First-principles data

compound, space group, functional, result
VCo2B4, #71, r2SCAN, crystal elongation from the Wulff construction 1.04; equilibrium morphology flatness 1.01; area-averaged γ of the equilibrium crystal shape (ECS) 2.675 J/m2; formation energy at a particle size of 5 nm -0.342 eV atom⁻¹; Wulff shape sphericity Ψ 0.90
GdNiGa4, #63, r2SCAN, crystal elongation from the Wulff construction 1.05; equilibrium morphology flatness 1.023; area-averaged γ of the equilibrium crystal shape (ECS) 1.16 J/m2; formation energy at a particle size of 5 nm -0.400 eV atom⁻¹; Wulff shape sphericity Ψ 0.94
LaRuAl4Ge2, #123, r²SCAN+rVV10, crystal elongation from the Wulff construction 1; equilibrium morphology flatness 1.346; area fraction of the dominant facet family in the Wulff shape 60 %; area-averaged γ of the equilibrium crystal shape (ECS) 1.23 J/m2; formation energy at a particle size of 5 nm -0.411 eV atom⁻¹; Wulff shape sphericity Ψ 0.93
Ga2TiO5, #63, r2SCAN, crystal elongation from the Wulff construction 1.17; equilibrium morphology flatness 1.11; area fraction of the dominant facet family in the Wulff shape 56 %; area-averaged γ of the equilibrium crystal shape (ECS) 0.957 J/m2; formation energy at a particle size of 5 nm -2.418 eV atom⁻¹; Wulff shape sphericity Ψ 0.87